Within r²SCAN+rVV10, cubic La2NiGa6(111) surface (space group No. 225) (5.1 Å thick layer) is found to have a density of states within about 0.2 eV of the Fermi level of 0.662 states/eV per atom.

Within PBEsol, rhombohedral MgIr2Zn6(11-20) surface (space group No. 166) (10.9 Å thick layer) is found to have a density of states within about 0.2 eV of the Fermi level of 0.380 states/eV per atom.

Zr2Ti3C5 (space group Immm) was studied in PBEsol, where its density of states within about 0.4 eV of the Fermi level equals 0.167 states/eV per atom.

The neutral Ni vacancy (V_Ni) in tetragonal Zr4CoNi (space group No. 97) (24-site supercell) was studied in r²SCAN+rVV10, where its density of states within about 0.4 eV of the Fermi level equals 1.178 states/eV per atom.

Within r²SCAN, Ir substituting for Al (Ir_Al) (next to 9 Al and 3 Mn) in rhombohedral Mn5Al8 (substituted fraction x = 1/16) (remark: doubtful: the cells may be in different spin or electronic states, so their differences needn't come from the stated change) is found to have a substitution energy of -2.88 eV.

Within HSEsol, a neutral Au vacancy in Pd5Au2Ag (space group Pbam) (32-atom cell) is found to have a density of states within about 0.4 eV of the Fermi level of 0.607 states/eV per atom.

Within PET-OMat-S (machine-learned potential), Sc3Ga4AlAs8 (space group Pm) is found to have a volume of 25.8 Å³/atom.

Sn substituting for Al (Sn_Al) (7-fold site) in rhombohedral Mg3Ag2Al7 (space group No. 166) (substituted fraction x = 1/28) was studied in SevenNet-0 (machine-learned potential), where its substitution energy equals 0.43 eV.

Hf substituting for Mo (Hf_Mo) (site 2 of 2) in tetragonal V5Mo3 (space group No. 123) (substituted fraction x = 1/12) was studied in HSEsol, where its density of states within about 0.4 eV of the Fermi level equals 0.898 states/eV per atom.

The (10-10) surface of Fe2Mo (space group P63/mmc) (4.0 Å film) was studied in r²SCAN, where its density of states within about 0.2 eV of the Fermi level equals 0.804 states/eV per atom, its spin polarisation near the Fermi level equals -31.62 % and its largest spin moment on one atom equals 3.189 μB.

A sheet of Ga4Se3S (space group C2/m) (1 layer) was studied in HSE06+D3(BJ) (remark: doubtful), where its electron affinity equals 3.40 eV.

trigonal CaCu2As2 (space group No. 164) was studied in PET-OMAD-S (machine-learned potential), where its volume equals 18.6 Å³/atom.